Simulation summary

crystal & space group & method & result \\
\hline
AlGa2Ag4 & P-1 & r2SCAN meta-GGA & plasma frequency 6.92 eV; root mean square (RMS) electron velocity on the Fermi surface 10.9 ×10⁵ m/s; λ × ρ0 11.8 ×10⁻¹⁶ Ω m²; lowest free-carrier plasma energy 6.29 eV; ħω_p (max) 7.31 eV; ρ × λ (best axis) 10.6 ×10⁻¹⁶ Ω m² \\
Ga2Pt4NiMg & P4/mmm & r2SCAN meta-GGA & number of electrons in occupied 4p states per Ga atom 2.5; barycentre of the filled part of the Ga 4p band referenced to the Fermi energy -4.60 eV \\
NpCa2KBr8 & P2/m & r2SCAN+rVV10 shifted to the HSE06 gap & refractive index at 19° from [001] at a wavelength of 589 nm 1.73; b-axis refractive index at 589 nm 1.75; refractive index for 589 nm light polarised at an angle of 19° to the a-axis 1.77 \\
La2Ir4As3P & P-4m2 & r2SCAN meta-GGA & free-carrier plasma energy without interband screening 3.38 eV; lowest of the three principal unscreened plasma energies 2.69 eV; lowest volume plasmon energy Ep 17.83 eV; solar-weighted absorptance of an optically thick sample 51 %; light transmittance τv of a 10 nm layer 29 %; width of the photon-energy range with hyperbolic dispersion 0.00 eV \\
CdBaPH & R-3m & HSE06 hybrid DFT & theoretical bandgap 1.40 eV \\
Bi3Sr6Sb & P2_1/c & r2SCAN+rVV10 & electric field gradient Vzz at Sb 8.15 ×10²¹ V/m²; EFG asymmetry parameter η at the Sb site 0.78; modulus of the antimony nuclear quadrupole coupling e²Qq/h 107 MHz; Sb NQR frequency ν_NQR (highest line) 29.4 MHz \\
C18H10N4 & C2/c & r2SCAN + spin-orbit coupling & valence-band spin splitting 0.00 meV; valence-band spin-splitting strength αv 0.00 eV Å; CB spin splitting 0.00 meV; conduction-band spin-splitting coefficient α 0.00 eV Å \\
filled skutterudite Fe4NdSb12 & - & r2SCAN meta-GGA & mean Bader charge on neodymium atoms 1.52 e; mean Bader charge on iron atoms -0.04 e; mean Bader charge on antimony atoms -0.11 e \\